[r²SCAN] orthorhombic Y5ScRh3Pd3 (space group #44): mean bond length at the Y site for 8-fold coordination = 2.980 Å
[HSE] monoclinic SrY2F8 (space group #12): mean bond length at the Y site for 8-fold coordination = 2.266 Å
[r²SCAN] monoclinic YNbO4: mean bond length at the Y site for 8-fold coordination = 2.359 Å